With r2SCAN meta-GGA, we obtain for a (11-20) slab of Y-Cu compound Y2Cu7 [R-3m, no. 166] an E_vac − E_F of 3.9 eV.
With r2SCAN meta-GGA, we obtain for a (221) slab of Pd-In-Al compound Pd5InAl2 [Cmmm, no. 65] an E_vac − E_F of 4.7 eV.
With DFT (PBEsol), we obtain for Cr2GaC MAX phase(10-10) surface an E_vac − E_F of 4.5 eV.
Calculations on the (121) surface of AcPd2Al5 [Immm] with r2SCAN meta-GGA yield an E_vac − E_F of 4.0 eV.
With r2SCAN meta-GGA, we obtain for the (101) surface of L10 CrPt [P4/mmm] an E_vac − E_F of 4.7 eV.
Calculations on the (211) surface of TmRh3B [Pm-3m] with r2SCAN meta-GGA yield an E_vac − E_F of 4.1 eV.
Calculations on a (061) slab of protactinium manganese silicide PaMnSi2 [Cmcm, no. 63] with r2SCAN+rVV10 yield an E_vac − E_F of 3.9 eV.
Calculations on a (041) slab of Ba-Pt-In compound BaPtIn2 [Cmcm, no. 63] with r2SCAN meta-GGA yield an E_vac − E_F of 3.1 eV.